Simulation summary

When an O atom (neighbours Zn at 1.95 Å (which has 4 O), In at 2.09 Å (5 O), In at 2.09 Å (3 O); 3.78 Å from the defect) at an O vacancy holding one H (charge 0; as H on metal; the missing O was bonded to 2 In and 1 Ga; nearest metals Ga at 1.7 Å, In at 1.9 Å, Ga at 3.3 Å, In at 3.4 Å and Zn at 3.7 Å) in a-InGaZnO4 (low density, 4.75 g/cc) is calculated with r2SCAN (remark: a learned potential made the glass; this form is never the stable one in HSE06), the s contribution to the local spin moment in the PAW sphere is 0.009 electrons and the p spin population ρp inside the atom's PAW sphere is 0.053 electrons.